Calculated properties

Crystal & Symmetry & Functional & Result \\
\hline
CH$_8$BN & #62 & r²SCAN+rVV10 shifted to the HSE06 gap & long-wavelength index of refraction 1.54; high-frequency dielectric constant 2.37; n at 589 nm 1.55; Δn (long-wavelength limit) 0.036; Δn at 589 nm 0.039; V$_d$ 62 \\
La2Pd4AuGa3 & P-4m2 & DFT (r2SCAN) & Im ε$_{inter}$ at ħω = 3 eV 9.0; Im ε$_{inter}$ at ħω = 5 eV 6.1 \\
Rb3EuSi2O7 & P63/mmc & DFT (r2SCAN) & net spin moment 0.46 μ_B/atom \\
NbV2Sn & P4/mmm & DFT (r2SCAN) & ⟨ε$_2$^inter⟩ (800–2500 nm) 29 \\
Na4BaPd3F12 & Im-3 & hybrid DFT (HSE06) & computed bandgap 3.81 eV \\
HfTiNi$_2$Cu$_2$Ga$_2$ & #115 & DFT (r2SCAN) & electronic density of states at the Fermi level N(E$_F$) 0.39 per eV per atom \\
Cs$_6$AuH$_3$F$_2$ & #12 & hybrid DFT (HSE06) & computed bandgap 2.86 eV \\
La$_3$TiBi$_5$ & #193 & r²SCAN+rVV10 & volume-normalized absorption cross section of a small nanosphere in water (400–700 nm) 13 μm²/μm³; volume-normalized absorption cross section of a small nanosphere in water (700–1350 nm) 4.7 μm²/μm³ \\
Ti$_5$Ru$_6$Ga & #71 & DFT (r2SCAN) & Ti-3d N(E$_F$) per eV per Ti atom 0.19; Ru-4d N(E$_F$) per eV per Ru atom 0.14; Ga-4s N(E$_F$) per eV per Ga atom 0.033; Ga-4p N(E$_F$) per eV per Ga atom 0.23 \\
Ba$_2$Zn$_3$ & #63 & DFT (r2SCAN) & spectral extent of optical hyperbolicity 0.00 eV; ⟨ε$_2$^inter⟩ (800–2500 nm) 41 \\
Co$_6$Al$_5$Si & #65 & DFT (r2SCAN) & d ln μ/d ln V of the magnetic moment μ 2.21; bulk modulus of elasticity 192 GPa \\
FrH$_2$Cl & #59 & r²SCAN + spin-orbit coupling & valence-band spin splitting Δ$_v$ 0.00 meV; k-linear spin-splitting coefficient of the valence band 0.00 eV Å; spin-splitting energy ΔE (CB) 0.00 meV; spin-splitting coefficient α$_{CB}$ 0.00 eV Å \\
LaPt2Au10 & Fmmm & DFT (r2SCAN) & 5d orbital population per La atom (occupied states) 1.9; E$_F$-referenced center of mass of the occupied La 5d partial DOS -3.78 eV; 4f orbital population per La atom (occupied states) 0.2; E$_F$-referenced center of mass of the occupied La 4f partial DOS -2.63 eV; 5d orbital population per Pt atom (occupied states) 9.1; E$_F$-referenced center of mass of the occupied Pt 5d partial DOS -2.89 eV \\
Y$_2$ZrRu$_3$ & #65 & DFT (r2SCAN) & unscreened free-carrier plasma energy ħω_p 6.10 eV; energy of the lowest-lying plasmon 11.65 eV; Q$_{LSP}$ (−ε′/ε″) at 633 nm 0.01; fraction of incident sunlight absorbed by an opaque specimen 44 %; visible light transmission (VLT) through a 10 nm film 32 %; spectral extent of optical hyperbolicity 0.00 eV \\
HfFeCoSi$_2$ & #119 & DFT (r2SCAN) & real dielectric function ε$_1$(633 nm) 1.7; imaginary part of the dielectric constant at a wavelength of 633 nm 16 \\
NaHgCdF6 & Pc & DFT (r2SCAN) & computed smallest direct gap 0.72 eV; computed E$_g$ (with SOC) 0.69 eV \\
Sc4MoSi3 & I4/mcm & DFT (r2SCAN) & CIELAB lightness 74; CIE 1976 a* coordinate 2; CIELAB b* (+ yellow, − blue) 0.00; chroma in the CIE L*a*b* colour space 2 \\
La$_5$Mg$_4$Ga & #123 & DFT (r2SCAN) & elastic constant C$_{11}$ 49.0 GPa; elastic constant C$_{12}$ 33.3 GPa; elastic constant C$_{13}$ 29.9 GPa; elastic constant C$_{33}$ 46.6 GPa; elastic constant C$_{44}$ 35.3 GPa; elastic constant C$_{66}$ 35.5 GPa \\
K2PdI2Br2 & Pmm2 & r²SCAN + spin-orbit coupling & valence-band spin splitting Δ$_v$ 0.00 meV; spin-splitting energy ΔE (CB) 0.00 meV \\
K$_2$MgPuS$_4$ & #10 & DFT (r2SCAN) & Bader partial charge averaged over K sites 0.80 e; Bader partial charge averaged over Mg sites 1.71 e; Bader partial charge averaged over Pu sites 1.98 e; Bader partial charge averaged over S sites -1.33 e \\
TlAgSn2Cl6 & P1 & r²SCAN+rVV10 & hole effective mass at 18 degrees from the crystallographic c direction 1.1 mₑ; m$_h$* at 15° from [1$\bar{1}$0] 1.6 mₑ; m$_h$* at 9° from [11$\bar{1}$] 4.7 mₑ \\
Zr$_2$Au$_3$Al & #69 & DFT (r2SCAN) & reflectivity at 450 nm 55 %; reflectivity at 550 nm 61 %; reflectivity at 633 nm 62 %; reflectivity at 650 nm 61 % \\
Ni$_6$GaSn & #187 & DFT (r2SCAN) & elastic constant C$_{11}$ 302 GPa; elastic constant C$_{12}$ 138 GPa; elastic constant C$_{13}$ 123 GPa; elastic constant C$_{33}$ 343 GPa; elastic constant C$_{44}$ 64.8 GPa \\
Sc$_3$Ni$_7$Zn$_2$ & #166 & DFT (r2SCAN) & electronic density of states at the Fermi level N(E$_F$) 0.52 per eV per atom \\
Ba$_3$MgPu$_2$O$_9$ & #164 & r²SCAN+U & net spin moment 0.00 μ_B/atom \\
monoclinic Na$_3$YCl$_6$ & - & r²SCAN+rVV10 & 4d orbital population per Y atom (occupied states) 1.6; 3p orbital population per Cl atom (occupied states) 5.6; normalized first moment of the occupied Cl 3p projected density of states about the VBM -1.06 eV \\
BaC$_2$O$_4$·2H$_2$O & #14 & r²SCAN+rVV10 & computed smallest direct gap 3.79 eV \\
CrGa$_2$Sb$_2$ & #72 & DFT (r2SCAN) & d ln μ/d ln V of the magnetic moment μ 1.25; bulk modulus of elasticity 77.1 GPa \\
Fe$_3$Rh & #225 & DFT (r2SCAN) & Drude plasma energy ħΩ_p 5.57 eV; Fermi velocity v$_F$ (rms) 7.23 ×10⁵ m/s; resistivity–mean free path product (ρλ) 13.1 ×10⁻¹⁶ Ω m²; transport spin polarisation 47 % \\
KCO$_2$N$_3$ & #14 & DFT (r2SCAN) & formation energy per atom -0.32 eV atom⁻¹ \\
Nb$_4$Zn & #69 & DFT (r2SCAN) & real dielectric function ε$_1$(633 nm) -7.8; imaginary part of the dielectric constant at a wavelength of 633 nm 22 \\
SrCa$_2$WN$_4$ & #31 & DFT (r2SCAN) & effective hole mass parallel to a 2.1 mₑ; hole effective mass along c 2.4 mₑ; m*$_h$,b 7.0 mₑ \\